| Crystal | Symmetry | Case | Functional | Calculated bandgap [eV] |
|---|---|---|---|---|
| Pb2Se4SnZn | P4/mmm | with the lattice vectors of Pb2SnZnS4 | HSE06 hybrid DFT | 0.00 |